Calculated properties

1. OH⁻-mediated scission of the Si-O bond in Si(OH)3-OH, in water, with 4 extra explicit water molecules and 1 M etchant, via an associative route: r²SCAN-D4/SMD//B3LYP-D4 (remark: this method missed its lab check; the change with temperature is unreliable) log10 of the per-bond transition state theory rate in s⁻¹ at 80 °C in 1 M etchant 5.3
2. aqueous cleavage of the Si-Si bond of SiH2(NH2)-SiH3 (a cluster model of silicon-rich nitride) by F⁻, with 3 extra explicit water molecules and 1 M etchant, via an associative route: DLPNO-CCSD(T)/CBS//B3LYP-D4 plus ωB97M-V/SMD solvation (remark: this method missed its lab check; the change with temperature is unreliable) log10 of the per-bond transition state theory rate in s⁻¹ at 80 °C in 1 M etchant -0.4
3. HfF3-OSi(OH)3 + OH⁻ reaction in water (Hf–O bond breaking, Hf silicate cluster model), 3 more waters included explicitly, 1 mol dm⁻³ etchant, proceeds by hydrolysis: PBE0-D3(BJ)/SMD//B3LYP-D4 (remark: this method missed its lab check; the metal has fewer neighbors than in many solids, so may react far more easily than its film; the metal may hold too few waters; ωB97M-V's barriers on metals are below measured ones; forms with a further bridge, which can be much lower, were left out) log10 of the per-bond transition state theory rate in s⁻¹ at 25 °C in 1 M etchant 4.8
4. aqueous cleavage of the Si-Cl bond of Si(OSiH3)3-Cl (a cluster model of SiO2 with leftover Cl) by F⁻, with 3 extra explicit water molecules and 1 M etchant, via an associative route: ωB97M-V/C-PCM//B3LYP-D4 (remark: this method missed its lab check; the change with temperature is unreliable) log10 of the per-bond transition state theory rate in s⁻¹ at 80 °C in 1 M etchant 5.9
5. aqueous cleavage of the Si-N bond of the silicon oxynitride cluster model Si(OSiH3)2(NH2)-NHSiH3 by OH⁻ with N(CH3)4⁺, microsolvated by 3 additional H2O, c(preassociated etchant) = 1 mol/L, associative path: ωB97M-V/C-PCM//B3LYP-D4 (remark: this method missed its lab check; the change with temperature is unreliable; probably overstates the barrier, as another protonated group would leave first; ωB97M-V's Si-N barriers are far below those from measured etch rates) decadic logarithm of the Eyring–Polanyi rate per bond in s⁻¹ at 80 °C with the pre-formed etchant complex at 1 mol dm⁻³ 4.3
6. Ge–O bond cleavage in GeH2(SiH3)-OH (a cluster model of SiGe) by HF in aqueous solution, with 3 extra explicit water molecules and 1 M etchant, via an associative route: DLPNO-CCSD(T)/CBS//B3LYP-D4 plus ωB97M-V/SMD solvation (remark: this method missed its lab check) log10 of the per-bond transition state theory rate in s⁻¹ at 25 °C in 1 M etchant -1.6
7. HF-induced Si–C bond scission in Si(OH)3–CH3 (low-k OSG cluster model) in water, no added explicit waters, c(etchant) = 1 mol dm⁻³, via an associative pathway: PBE0-D3(BJ)/SMD//B3LYP-D4 (remark: this method missed its lab check; the change with temperature is unreliable) log10 of the per-bond transition state theory rate in s⁻¹ at 80 °C in 1 M etchant -10.7
8. B–O bond cleavage in B(OH)2-OSi(OH)3 (a borosilicate glass cluster model) by HF2⁻ in aqueous solution, with 6 extra explicit water molecules and 1 M etchant, via an associative route: PBE0-D3(BJ)/SMD//B3LYP-D4 (remark: this method missed its lab check; the change with temperature is unreliable) log10 of the per-bond transition state theory rate in s⁻¹ at 80 °C in 1 M etchant 6.4